Simulation summary

r2SCAN+D4 run on L-antimony(III) oxyfluoride finished: net magnetic moment = 0.00 μB per atom